DFT results

We ran r²SCAN+rVV10 on Rh_Mg in MgZnSe2 (P-4m2) (atomically ordered alloy) and found that its Bader charge of the Rh atom in charge state +2 is 0.41 e, its Bader charge of the Rh atom in charge state +1 is 0.43 e, its Bader charge of the Rh atom in charge state 0 is 0.44 e and its Bader charge of the Rh atom in charge state -1 is 0.22 e.

When Rh on Zr's site in ZrSiO4 (I41/amd) is calculated with r²SCAN, the Bader charge of the Rh atom in charge state +2 is 1.91 e, the Bader charge of the Rh atom in charge state +1 is 1.90 e, the Bader charge of the Rh atom in charge state 0 is 1.75 e, the Bader charge of the Rh atom in charge state -1 is 1.51 e, the Bader charge of the Rh atom in charge state -3 is 0.60 e and the Bader charge of the Rh atom in charge state -4 is 0.19 e.

We ran r²SCAN on Rh_Zn in zinc blende ZnS (F-43m) and found that its Bader charge of the Rh atom in charge state +2 is 0.65 e, its Bader charge of the Rh atom in charge state +1 is 0.63 e, its Bader charge of the Rh atom in charge state 0 is 0.60 e and its Bader charge of the Rh atom in charge state -1 is 0.35 e.